Calculated properties

Within r²SCAN molecular dynamics, a recoiling Al atom in Al2O3 (corundum structure, bonded to 6 O, 190-atom cell at 0 K, kicked about 3° off [0001], 46° from pointing at a bonded neighbour, on a line that passes 0.1 Å from the Al atom 2.6 Å ahead, one trajectory after a recoil of 27.1 eV) is found to have a recoil atom displacement after 36.84 fs of 0.94 angstrom, a recoil atom displacement after 55.76 fs of 0.42 angstrom, a recoil atom displacement after 81.05 fs of 0.35 angstrom, a recoil atom displacement after 120.96 fs of 0.31 angstrom, a recoil atom displacement after 180.96 fs of 0.33 angstrom and a recoil atom displacement after 270.96 fs of 0.07 angstrom.
A struck Si lattice atom in silicon in Fd-3m (bonded to 4 Si, 144-atom cell at 0 K, kicked about 3° off [-2-1-1], 59° from pointing at a bonded neighbour, on a line that passes 0.8 Å from the Si atom 4.4 Å ahead, one trajectory after a recoil of 11.9 eV) was studied in r²SCAN molecular dynamics, where its recoil atom displacement after 38.44 fs equals 2.64 angstrom, its recoil atom displacement after 57.99 fs equals 3.20 angstrom and its recoil atom displacement after 81.61 fs equals 3.56 angstrom.
Within r²SCAN molecular dynamics, a struck N lattice atom in silicon nitride (β-Si3N4 structure, off the threefold axes, bonded to 3 Si, 182-atom cell at 0 K, kicked along [0.1 -0.05 -0.05 1], 38° from pointing at a bonded neighbour, on a line that passes 1.1 Å from the Si atom 1.4 Å ahead, one trajectory after a recoil of 20.6 eV) is found to have a recoil atom displacement after 2.72 fs of 0.45 angstrom, a recoil atom displacement after 3.45 fs of 0.56 angstrom, a recoil atom displacement after 5.06 fs of 0.77 angstrom, a recoil atom displacement after 7.81 fs of 1.07 angstrom, a recoil atom displacement after 11.77 fs of 1.45 angstrom and a recoil atom displacement after 18.28 fs of 1.92 angstrom.